In4N3Sb (R3m) by PET-MAD-S 1.6 (machine-learned potential) => ΔE_f 0.01 eV per atom
Hg3S2Se (P-4m2) by DFT (PBEsol) => elastic constant C44 23.06 GPa, Voigt-Reuss-Hill Poisson ratio ν_VRH 0.378, longitudinal sound velocity v_l (polycrystalline) 3.153 km/s, isotropic aggregate V_S 1.395 km/s, Debye temperature from elastic constants 157.3 K
Sc6ZnGeN8 (P-42m) by DFT (r2SCAN) => lattice constant a 4.805 Å, unit cell dimension c 9.502 Å, D_calc 3.935 g/cm3, average nearest-neighbour interatomic distance 2.010 Å
ordered Sc0.25In0.25Al0.5N (C2/m) by evGW@r2SCAN => computed E_g (direct) 3.896 eV
L12 VIr3 by DFT (r2SCAN) => lattice constant a 3.816 Å, D_calc 18.75 g/cm3, average nearest-neighbour interatomic distance 2.698 Å; vs lab value: a = 3.812 Å (L1_2)
LaHTeSe (Pm) by DFT (PBEsol) => ΔE_f -1.04 eV per atom
AgCuSn intermetallic (I4mm) by hybrid DFT (HSE06) => volume 18.0 Å3/atom
ordered PbZnSe0.5S0.5Te (Pm), fixed Pb2Sn2SeSTe2 cell by DFT (PBEsol) (remark: doubtful: a control may not isolate what it is meant to, or may not be quite as described; without LO-TO splitting) => highest-frequency Γ mode without LO–TO splitting 304 cm^-1
MgYAuGa intermetallic (F-43m) by DFT (r2SCAN) => volume 20.3 Å3/atom
LaYGaAl intermetallic (F-43m) by r2SCAN+D3(BJ) => average DOS within approximately ±0.2 eV of the Fermi level 0.373 states/eV per atom, avg. Fermi velocity v_F 5.441 10⁵ m/s
Be2C3 (beryllium carbide) (Pnnm), uniaxially strained by +1.2% along [010] by DFT (PBEsol) => lowest optical-branch frequency at the BZ center (negative for an imaginary mode) 253.8 cm^-1, mean electronic dielectric constant ε_∞ 7.550, directionally averaged long-wavelength refractive index 2.748
MnHgCl2 (C2/m) by WC (remark: doubtful: it includes the strain energy of another functional's geometry) => ΔE_f -0.69 eV per atom
ZrTiPdIn intermetallic (P4mm) by MACE-MPA-0 (machine-learned potential) => volume 18.9 Å3/atom
Sr3PbO4 (strontium lead oxide) (Amm2) by r2SCAN+rVV10 => ΔE_f -2.60 eV per atom
BeTe (F-43m), -0.5% uniaxial strain along [001] by SCAN => volume 22.4 Å3/atom
Nb4Co4Ga2BiSb (I-4) by mBEEF => ΔE_f -0.37 eV per atom